Calculated properties

Compound & Symmetry & System & Method & Remark & Result & measured \\
\hline
β-GaInO3 & - & - & PBEsol & - & a-axis lattice constant 13.00 Å; b 3.230 Å; lattice constant c 6.015 Å; density 6.248 g/cm³; mean nearest-neighbor separation 1.902 Å; lattice parameter β (conventional cell) 101.8 ° & - \\
Fe3Ge & - & (111) film, about 8 Å thick & PBE & - & DOS near EF (about ±0.2 eV) 0.666 states/eV per atom; spin polarization near the Fermi level -53.38 %; maximum spin magnetic moment on a single atom 2.305 μB & - \\
Zn3Au4Cu5 & P321, No. 150 & - & PBE & - & volume per atom 14.7 Å^3/atom & - \\
(110) rock salt NaCl surface & Fm-3m, No. 225 & film 4.0 angstroms in thickness & PBE & - & γ_surf 0.27 J m⁻² & NaCl (Fm-3m): surface energy 0.3 J/m² (experimental) \\
(001) orthorhombic perovskite MgGeO3 surface & - & film 9.9 angstroms in thickness & WC & - & electron affinity 4.82 eV & - \\
(11-20) Sn2CGe surface & R3m, No. 160 & film 7.8 angstroms in thickness & PBEsol & - & mean nearest-neighbor separation 2.276 Å; film thickness (nucleus to nucleus) 7.341 Å; minimum distance between any two atoms 2.116 Å & - \\
Al2Ga2AsSb3 & R3m, No. 160 & neutral V_Ga (next to 4 Sb), 32 atoms per supercell, pure elements as reference & r2SCAN & doubtful: it includes the strain energy of another functional's geometry & E_form 2.45 eV & - \\
2H-WSSe & - & 2D form, number of layers: 3 & rev-vdW-DF2 & doubtful & IP 5.92 eV & - \\